Calculated properties

| Formula | Case | Method | Remark | Result |
|---|---|---|---|---|
| clean Cu(111) surface | reaction Hf(NMe2)4 → C8H23HfN4* + H* (by C-H scission; Hf(NMe2)4 = tetrakis(dimethylamido)hafnium) at a full inhibitor layer of diethyl sulfide (bound by Et2S → C4H9S* + ½ H2; 2.7 per nm²), less one molecule per cell,, supercell area of 1.48 nm² | r²SCAN+rVV10 | - | atoms-in-molecules (AIM) charge of the reacting Cu atom at the transition state 0.06 e; atoms-in-molecules (AIM) charge of the reacting C atom at the transition state 0.59 e; atoms-in-molecules (AIM) charge of the reacting H atom at the transition state -0.28 e |
| Cu2O(100) with 5.6 bridging OH per nm² (a model of copper's native oxide) | reaction Hf(NMe2)4 → Hf(NMe2)3* + NMe2* (Hf(NMe2)4 = tetrakis(dimethylamido)hafnium) at a full inhibitor layer of acetylacetone (enol) (bound by Hacac + OH* → C5H7O2* + H2O; 2.8 per nm²), 1.43 nm² cell | r²SCAN+rVV10 | an unconfirmed saddle | atoms-in-molecules (AIM) charge of the reacting Cu atom at the transition state 0.66 e; atoms-in-molecules (AIM) charge of the reacting O atom at the transition state -1.22 e; atoms-in-molecules (AIM) charge of the reacting Hf atom at the transition state 2.56 e; atoms-in-molecules (AIM) charge of the reacting N atom at the transition state -1.17 e |